## CuAu-ordered Ga₀.₅Al₀.₅As (P4̄m2, tetragonal), Re substitutional on Al (ReAl), ordered phase of the alloy
DFT-HSE06 results
zero-phonon line (ZPL) for electron capture at q = +1: 1.30 eV
reorganization energy for electron capture by the q = +1 defect: 0.08 eV
emission maximum assuming radiative electron capture by a center of charge +1: 1.22 eV
300 K emission peak width (FWHM) for capture of a CBM electron by the +1 charge state: 0.15 eV

## MgZnO2 (Pmc21), Pd on Mg's site, an ordered alloy
DFT-HSE06 results
zero-phonon line (ZPL) for electron capture at q = +1: 2.26 eV
reorganization energy for electron capture by the q = +1 defect: 0.88 eV
mean phonon energy Eph for capture of an electron by the +1 charge state: 69 meV
lower bound on the HR factor for electron capture at charge +1: 12.9
classical energy barrier to non-radiative electron capture by the defect in charge state +1: 0.54 eV
emission maximum assuming radiative electron capture by a center of charge +1: 1.38 eV

## cubic Sc2O3 (Ia-3), interstitial Mo
DD-RSH-CAM results
remark: a lower state may be missing; a charge may not be stable; this method missed its lab check on levels
ZPL (h⁺ capture at q = +2): 3.82 eV
dFC (hole capture, initial charge state +2): 0.96 eV
peak photon energy emitted if hole capture by the +2 charge state is radiative: 2.87 eV
free-to-bound emission linewidth at 300 K (hole capture in charge state +2): 0.66 eV

## cubic ordered Mg₀.₂₅Zn₀.₇₅Se (P4̄3m, cubic), Hf substitutional on Mg (HfMg), ordered phase of the alloy
DD-RSH-CAM results
ZPL (h⁺ capture at q = +1): 2.21 eV
dFC (hole capture, initial charge state +1): 0.34 eV
average phonon energy for hole capture in charge state +1: 25 meV
lower bound on the HR factor for hole capture at charge +1: 13.3
classical activation energy for non-radiative capture of a hole by the defect with charge +1: 2.63 eV
peak photon energy emitted if hole capture by the +1 charge state is radiative: 1.88 eV

## zircon (ZrSiO₄), Cd substitutional on Zr (CdZr)
DD-RSH-CAM results
remark: a charge may not be stable
zero-phonon line (ZPL) for electron capture at q = -1: 5.92 eV
reorganization energy for electron capture by the q = -1 defect: 1.48 eV
mean phonon energy Eph for capture of an electron by the -1 charge state: 76 meV
lower bound on the HR factor for electron capture at charge -1: 19.4
classical energy barrier to non-radiative electron capture by the defect in charge state -1: 3.34 eV
emission maximum assuming radiative electron capture by a center of charge -1: 4.44 eV

## cubic ordered Mg₀.₁₂₅Zn₀.₈₇₅Se (F4̄3m, cubic), Ta at an interstitial site (Taᵢ), ordered phase of the alloy
DFT-HSE06 results
remark: a lower state may be missing; this method missed its lab check on levels
zero-phonon line (ZPL) for electron capture at q = +3: 2.05 eV
reorganization energy for electron capture by the q = +3 defect: 0.24 eV
mean phonon energy Eph for capture of an electron by the +3 charge state: 26 meV
lower bound on the HR factor for electron capture at charge +3: 9.2
classical energy barrier to non-radiative electron capture by the defect in charge state +3: 3.43 eV
emission maximum assuming radiative electron capture by a center of charge +3: 1.81 eV

## cubic ordered In₀.₂₅Al₀.₇₅As (P4̄3m, cubic), Ta substitutional on In (TaIn), ordered phase of the alloy
DFT-HSE06 results
zero-phonon line (ZPL) for electron capture at q = +1: 1.20 eV
reorganization energy for electron capture by the q = +1 defect: 0.13 eV
mean phonon energy Eph for capture of an electron by the +1 charge state: 35 meV
lower bound on the HR factor for electron capture at charge +1: 3.6
classical energy barrier to non-radiative electron capture by the defect in charge state +1: 2.26 eV
emission maximum assuming radiative electron capture by a center of charge +1: 1.07 eV

## WO3 (P21/c), interstitial Pt
DD-RSH-CAM results
remark: a lower state may be missing; the carriers may be the host's own; a charge may not be stable; this method missed its lab check on levels
zero-phonon line (ZPL) for electron capture at q = +5: 2.64 eV
reorganization energy for electron capture by the q = +5 defect: 1.18 eV
mean phonon energy Eph for capture of an electron by the +5 charge state: 47 meV
classical energy barrier to non-radiative electron capture by the defect in charge state +5: 0.45 eV
emission maximum assuming radiative electron capture by a center of charge +5: 1.46 eV
300 K emission peak width (FWHM) for capture of a CBM electron by the +5 charge state: 0.65 eV

## tetragonal ordered Mg₀.₅Zn₀.₅Se (P4̄m2, tetragonal), In substitutional on Zn (InZn), ordered phase of the alloy
DD-RSH-CAM results
remark: a lower state may be missing; a charge may not be stable; this method missed its lab check on levels
ZPL (h⁺ capture at q = 0): 3.40 eV
dFC (hole capture, initial charge state 0): 0.54 eV
average phonon energy for hole capture in charge state 0: 25 meV
lower bound on the HR factor for hole capture at charge 0: 22.1
classical activation energy for non-radiative capture of a hole by the defect with charge 0: 3.76 eV
peak photon energy emitted if hole capture by the 0 charge state is radiative: 2.86 eV

## ordered Hf₀.₅Zr₀.₅O₂ (Cmmm, orthorhombic), Pd substitutional on Zr (PdZr)
r²SCAN with HSE06 band edges results
remark: a charge may not be stable
zero-phonon line (ZPL) for electron capture at q = -1: 2.68 eV
reorganization energy for electron capture by the q = -1 defect: 1.22 eV
mean phonon energy Eph for capture of an electron by the -1 charge state: 71 meV
lower bound on the HR factor for electron capture at charge -1: 17.1
classical energy barrier to non-radiative electron capture by the defect in charge state -1: 0.44 eV
300 K emission peak width (FWHM) for capture of a CBM electron by the -1 charge state: 0.74 eV

## orthorhombic Ta₃N₅, Gd substitutional on Ta (GdTa), 4c site, 6-fold coordinated by nitrogen, average site–N distance 2.08 Å
r²SCAN with HSE06 band edges results
zero-phonon line (ZPL) for electron capture at q = +2: 1.43 eV
reorganization energy for electron capture by the q = +2 defect: 0.64 eV
mean phonon energy Eph for capture of an electron by the +2 charge state: 89 meV
classical energy barrier to non-radiative electron capture by the defect in charge state +2: 0.25 eV
300 K emission peak width (FWHM) for capture of a CBM electron by the +2 charge state: 0.58 eV